First-principles data

Crystal & Symmetry & System & Theory & Remark & Result & observed \\
\hline
In4AlN5 & I-4m2 & (100) surface, 5.1 Å film & TASK & doubtful: the cells may differ in a second way, such as a distortion that only some of them made, so their differences needn't come from the stated change & electron affinity χ 3.71 eV & - \\
ZnTe & F-43m & Cr substituting for Zn, 1 in 16 & DFT-r2SCAN & - & net spin magnetisation per cell 4 μ_B; maximum local spin moment 3.846 μ_B & - \\
ScRbTe₂(112̄0) surface & P6₃/mmc & t_film = 10.6 Å & DFT-HSE06 & - & computed VBM–CBM gap 1.83 eV & - \\
NbLi₂O₃(010) surface & C2/m & t_film = 13.2 Å & r2SCAN+D3(BJ)-ATM & - & electron affinity χ 3.03 eV & - \\
Al₄Rh₃(101̄1) surface & R3̄m & t_film = 10.7 Å & DFT-r2SCAN & - & γ_surf 1.96 J/m2 & - \\
PdPt₄Rh₃ & C2/m & silver on the rhodium site (next to 8 Pt and 4 Rh), 1 of 12 replaced & AM05 & - & density of states within about 0.4 eV of the Fermi energy 1.568 states/eV per atom & - \\
SnCd₂Pb₂Se₅ & R3̄m & - & DFT (LDA) & doubtful: the gap is so narrow that the bands may be inverted & conduction-band effective mass 0.18 m0 & - \\
monoclinic La₂SiO₅ & - & scandium on the lanthanum site (8-fold site), 1 of 8 replaced & BLYP & doubtful: it includes the strain energy of another functional's geometry & ΔE_sub 1.44 eV & - \\
Lu₂S₂Te(010) surface & Immm & t_film = 7.8 Å & DFT (LDA) & - & electron affinity χ 3.89 eV & - \\
Zn₃La₂Ba(110) surface & P4/mmm & t_film = 5.3 Å & optB88-vdW & doubtful & density of states within about 0.2 eV of the Fermi energy 1.274 states/eV per atom & - \\
Cu₂LaP₂(101) surface & I4/mmm & t_film = 11.0 Å & HISS & - & density of states within about 0.2 eV of the Fermi energy 0.232 states/eV per atom & - \\
Ni₃Co₄Ir(112̄0) surface & P3m1 & t_film = 3.8 Å & DFT-r2SCAN & doubtful: the cell isn't fully relaxed & γ_surf 2.50 J/m2 & - \\
Y2VO5 & C2/c & - & DFT-PBEsol & - & maximum local spin moment 0.695 μ_B & - \\
Ba2MgAl2As4 & C2/m & neutral Al vacancy, 36-atom cell, from the pure elements & DFT-PBEsol & - & energy of formation 1.91 eV & - \\
Hf3Te2 & I4/mmm & Na substituting for Hf (13-fold site), 1 in 15 & MS-B86bl & - & density of states within about 0.4 eV of the Fermi energy 0.526 states/eV per atom & - \\
PdPtZrMg(110) surface & F4̄3m & t_film = 9.2 Å & DFT-HSE06 & doubtful & density of states within about 0.2 eV of the Fermi energy 0.513 states/eV per atom & - \\
Rh₂V₃Ta₃(101̄0) surface & R32 & t_film = 8.0 Å & DFT-r2SCAN & - & work function Φ 4.10 eV & - \\
ZnO & I4cm & - & r2SCAN+rVV10 & doubtful: it includes the strain energy of another functional's geometry & E_f -1.56 eV/atom & ZnO (zincite, P63mc): formation enthalpy -1.805 eV/atom (298 K) \\
Au₂PtY & I4̄m2 & neutral missing gold atom (site 2 of 2), 36-atom supercell & DFT-r2SCAN & - & average displacement of first-nearest-neighbor atoms away from the defect site -0.036 Å; largest atomic shift in the host crystal 0.142 Å & - \\
Zn₂AuMg(100) surface & I4̄m2 & t_film = 12.2 Å & HSEsol+SOC & doubtful: it includes the strain energy of another functional's geometry & γ_surf 1.11 J/m2 & - \\
Al₃PtHf₃Ge₂ & P31m & - & DFT-PBEsol & - & density of states within about 0.4 eV of the Fermi energy 0.620 states/eV per atom & - \\
SnSrF₆(001) surface & Fm3̄m & t_film = 13.1 Å & DFT-r2SCAN & - & computed direct band gap 6.115 eV & - \\
HfSe₂ & R3̄m & nanosheet, 4 monolayers & HSE06+D3 & - & mean nearest-neighbour distance 2.661 Å; height difference Δz between the highest and lowest atoms 22.69 Å; average layer spacing d_avg 6.526 Å & - \\
AgAu₃La₂Si₄ & P4̄m2 & palladium on the gold site (5-fold site), 1 of 12 replaced & DFT-r2SCAN & - & density of states within about 0.4 eV of the Fermi energy 0.323 states/eV per atom & - \\
W₂S₃Te & R3m & - & PET-MAD-S 1.6+D3(BJ) (machine-learned potential) & - & V/N 19.4 A^3/atom & - \\
CaZn2Al2 & Cmme & Tl substituting for Al (5-fold site), 1 in 12 & DFT-PBEsol & - & density of states within about 0.4 eV of the Fermi energy 0.343 states/eV per atom & - \\
Ca₉Te₂SeC₉ & P6̄2m & - & DFT-r2SCAN & - & strong-absorption edge at α = 10 × 10⁴ cm⁻¹ 2.249 eV; power reflection coefficient at 589 nm 26.88 %; refractive index at a wavelength of 589 nm 3.151; extinction coefficient k at 589 nm 0.089; refractive index at a wavelength of 193 nm 1.963; extinction coefficient k at 193 nm 1.750 & - \\
KCuSe & P63/mmc & neutral Cu-on-Se antisite, 24-atom cell, from the pure elements & MACE-MPA-0+D3(BJ) (machine-learned potential) & - & energy of formation 4.07 eV & - \\
LaNa₃Cl₆ & R3̄ & neutral missing sodium atom (site 1 of 2), 30-atom supercell, referenced to the pure elements & r2SCAN+D3(BJ)-ATM & - & energy of formation 5.77 eV & - \\
CoLi₂GeS₄ & Pc & phosphorus on the sulfur site (site 1 of 4), 1 of 16 replaced & DFT-HSE06 & - & a 6.284 Å; b lattice parameter 6.540 Å; unit-cell parameter c 10.07 Å; mean distance between the dopant and its 4 nearest neighbours 2.432 Å; volume change per atom 0.661 % & - \\
RhV₄(001) surface & C2/m & t_film = 10.5 Å & DFT-r2SCAN & - & work function Φ 3.82 eV & - \\
BaAs₃(001) surface & P2₁/c & t_film = 8.5 Å & r2SCAN+D3(BJ)-ATM & - & γ_surf 0.63 J/m2 & - \\